{"compound": "Hf2TiS3Se3", "space_group": "Cm", "system": "+1.5% biaxial strain in the (001) plane, other dimensions held", "method": "r2SCAN+D3(BJ)", "calculated direct gap E_g,dir [eV]": 0.551}